formula, system, method, remark, result
CoH(PF3)4* on Co/Si-terminated CoSi(100) precovered with 6.4 Cl*/nm², 1.56 nm² cell, RPBE//rev-vdW-DF2, the same calculation in rev-vdW-DF2 missed its lab check on clean surfaces, adsorption energy (negative if bound) 0.34 eV; change in adsorption energy from the clean surface (positive if weaker) -0.24 eV
amorphous Ga-Zn oxide (Ga:Zn = 2:1), "O atom (neighbours Ga at 1.86 Å (which has 4 O), Zn at 2.01 Å (4 O), Zn at 2.06 Å (4 O), Zn at 2.15 Å (4 O); 2.42 Å from the defect) at an O vacancy (charge +2; the missing O was bonded to 2 Ga and 1 Zn; nearest metals Zn at 1.9 Å, Ga at 2.5 Å, Ga at 2.8 Å, Ga at 2.8 Å and Ga at 3.2 Å)", LAK ΔSCF on r2SCAN geometries, "not checked against measurements; a learned potential made the glass; without the cell's charged background, about 0.2 eV higher per unit of positive charge", core-level O 1s binding-energy shift (relative to its element's mean in the defect-free film) 0.48 eV